First-principles data

crystal, space group, case, method, remark, result
HfY2GeO7, "Cm, #8", at p = 10 GPa, DFT-PBE, -, mean atomic volume 11.8 Å^3/atom
rubidium manganese antimonide (RbMnSb), "P4/nmm, #129", "(001) biaxial strain, ε = -1.5%", DFT-PBEsol, doubtful, hole effective mass (harmonic mean over directions) 0.658 m_e